Within r2SCAN+rVV10, antipolar o-HfO₂ (Pbca) with 3.12% of cation sites occupied by Ba and 3.12% by Mo (zero stress, one Hf₃₀BaMoO₆₄ special quasirandom structure (SQS)) (remark: not checked against measurements) is found to have an energy relative to the polar o-phase (Pca2_1) of -23.1 meV per formula unit.
Within HISS, a missing oxygen atom near the interface of o-Hf₀.₅Zr₀.₅O₂(100) on a-Al₂O₃ (5.9 Å into the orthorhombic Hf0.5Zr0.5O2 from interface 1, total charge 0, reaction: among the atoms of the O vacancy + H2, a step that breaks Zr-H and Hf-H and forms Hf-H) (remark: one path at one site in one model; the start was held apart, and is no minimum; not checked against measurements) is found to have an energy difference between final and initial states, E_f − Ei of -0.89 eV.
one H sitting in an O vacancy of amorphous In-Sb oxide having In:Sb = 5:1 was studied in HISS (remark: a learned potential made the glass; not checked against measurements), where its site-to-site standard deviation of the H incorporation energy into the vacancy from H₂ gas, per H, q = 0 (empty) and q = +1 (filled), EF at the CBM equals 0.47 eV and its site-to-site standard deviation of the H incorporation energy into the vacancy from H₂ gas, per H, q = +2 (empty) and q = +1 (filled), EF at the CBM equals 0.74 eV.
Within DFT-r2SCAN, an O atom (bonded to 4 Ga; 2.62 Å from the defect) at an O vacancy holding two H (charge +2; as one H on metal and a hydroxyl; the missing O was bonded to 1 In, 2 Ga and 1 Zn; nearest metals Ga at 1.8 Å, Ga at 2.3 Å, In at 2.4 Å, Zn at 2.8 Å and Ga at 3.4 Å) in amorphous In-Ga-Zn-O (In:Ga:Zn = 2:3:1) (remark: not checked against measurements; a learned potential made the glass; without the cell's charged background, about 0.2 eV higher per unit of positive charge; with the core hole its sign may differ) is found to have a ΔEB(O 1s, initial state) with respect to the pristine-film O average of 0.39 eV and an initial-state O 1s core-level binding energy shift relative to the same atom in the defect-free structure of 0.23 eV.
wurtzite AlN with B on 12.5% of the cation sites and Gd on 12.5% of the cation sites (stress-free, one quasi-random Al36B6Gd6N48 cell, uniform polarization reversal through the layered hexagonal structure) was studied in DFT-PBEsol, where its Psp (half the switching charge along c) equals 129.8 μC/cm².
Within harmonic transition-state theory on r2SCAN+rVV10//rev-vdW-DF2, the reaction Si₃H₈* → SiH₃SiH₂* + SiH₃* on the Co/Si termination of CoSi(100) precovered by CO at 3.4 per nm² (slab cell with a surface area of 1.17 nm²) (remark: the same calculation in rev-vdW-DF2 missed its lab check on clean surfaces' barriers; the barrier may be too low, as DFT didn't follow the whole path; the slab's lower magnetic state isn't used) is found to have a log10 of the reverse rate coefficient in s⁻¹ per surface site at 300 °C, for unit coverages of the reacting species of -8.7 and a log10 γ (reaction probability per gas-phase collision with the surface, no blocking by the layer, 300 °C) of 0.0.
Si incorporated on the Se sublattice (SiSe) in orthorhombic GeSe was studied in r2SCAN+rVV10, where its Bader charge of the Si atom in charge state +2 equals 0.79 e.
Intact adsorbed CO on (001) facet of monoclinic-phase HfO₂, fluorinated to 7.6 bridging F per nm² (surface coverage 0.95 nm⁻²) was studied in r2SCAN on r2SCAN+rVV10 geometries (remark: one of several forms of this termination; the surface is metastable, as it has a lower form), where its adsorbate-induced VL shift vs. the surface before adsorption equals -0.31 eV.
Mg incorporated on the Al sublattice next to N incorporated on the O sublattice (MgAl–NO) in theta-Al₂O₃ (#12) (charge +1, spin 1/2, on the O site with 3 Al at a mean 1.83 Å and the Al site with 6 O at a mean 1.93 Å, about C1 symmetry, nucleus: Al with 5 O at 1.87 to 1.93 Å and 1 N at 2.10 Å, 2.1 Å from the atom with the most spin) was studied in PBEsol on HSE06 geometries (remark: the isotropic part lacks core polarization), where its ²⁷Al isotropic hyperfine coupling constant equals -11.3 MHz and its ²⁷Al dipolar hyperfine coupling b (A∥ = a_iso + 2b) equals 1.15 MHz.
cerium-doped Hf₀.₅Zr₀.₅O₂, antipolar orthorhombic phase (Pbca), dopant concentration 12.5% of cation sites (epitaxially strained to the (111) plane of the polar phase at 0% biaxial strain, in its own lowest-energy orientation, single Hf₁₄Zr₁₄Ce₄O₆₄ SQS) was studied in r2SCAN+rVV10, where its effective coordination of Ce atoms equals 6.8, its mean bond length at Ce sites equals 2.270 Å, its effective coordination of Hf atoms equals 6.9, its mean bond length at Hf sites equals 2.143 Å, its effective coordination of Zr atoms equals 6.8 and its mean bond length at Zr sites equals 2.155 Å.
Within LAK on r2SCAN geometries, an O atom (bonded to 1 Ga and 2 Zn; 3.37 Å from the defect) at an O vacancy holding two H (charge +2; as one H on metal and a hydroxyl; the missing O was bonded to 2 Ga and 1 Zn; nearest metals Ga at 1.7 Å, Zn at 2.0 Å, Ga at 2.9 Å, Zn at 3.0 Å and Ga at 3.3 Å) in a-Ga-Zn-O (cation ratio Ga:Zn = 1:5) (remark: such values missed their lab check; a learned potential made the glass) is found to have a ¹⁷O C_Q of -4.39 MHz.
An In atom (bonded to 5 O; to 6 O without the defect; 3.74 Å from the defect) at interstitial H (charge -1; as H on metal; nearest metals Ga at 1.6 Å, Ga at 2.3 Å, Ga at 2.4 Å, Ga at 2.8 Å and Ga at 3.0 Å) in a-In-Ga-O (cation ratio In:Ga = 1:5) was studied in DFT-r2SCAN (remark: not checked against measurements; a learned potential made the glass; usually not the lowest form at this charge; without the cell's charged background, about 0.2 eV higher per unit of positive charge; with the core hole its sign may differ), where its ΔEB(In 1s, initial state) with respect to the pristine-film In average equals -0.40 eV and its initial-state In 1s core-level binding energy shift relative to the same atom in the defect-free structure equals -0.47 eV.
Within r2SCAN+rVV10, bare ZrO₂(001) (monoclinic, rearranged, 0.9 HF adsorbed per nm²) (1.07 nm² slab cell) is found to have a mean Bader charge of added H bonded to 1 O of 0.60 e and a ⟨d(H–O)⟩ for added H bonded to 1 O of 0.961 Å.
Sn incorporated on the In sublattice next to Zn incorporated on the Ga sublattice (SnIn–ZnGa) in CuAu-type InGaAs₂ (alloy with ordered site occupancies, energetically preferred defect structure taken separately for each charge) was studied in DD-r2SCAN (remark: not checked against measurements), where its lowest principal elastic dipole moment at charge 0 (positive sign: defect expands the lattice) equals -0.7 eV, its second-largest principal component of the elastic dipole tensor for charge state 0 (positive if the defect expands the lattice) equals 0.3 eV and its maximum eigenvalue of the elastic dipole tensor Pij for q = 0 (positive = expansive) equals 0.5 eV.
the aqueous cleavage of the Sn-O bond of Sn(OH)3-OZn(OH)(H2O)2 (a cluster model of an oxide of In, Ga, Zn or Sn, such as IGZO or ITO) by H2O2 (keeping its O-O bond) (3 extra explicit H2O, [etchant] = 1 M, incoming ligand coordinates to the metal first) was studied in ωB97M-V/SMD//B3LYP-D4 (remark: this method missed its lab check; includes the metal's uptake of water; the metal may hold too few waters; forms with a further bridge, which can be much lower, were left out), where its free energy of the product complex with respect to the isolated reactants at 25 °C equals -74.8 kJ mol⁻¹.
Cd on Ga's site next to Sn on Ga's site in wurtzite GaN (P63mc) (charge +1, spin 1/2, about Cs symmetry, nucleus: Ga with 4 N at 1.93 to 1.95 Å, 1.95 Å from the atom with the most spin) was studied in r2SCAN on HSE06 geometries, where its CQ(⁶⁹Ga) equals 11.4 MHz and its site spin magnetisation (Voronoi-cell integration) equals -0.004 electrons.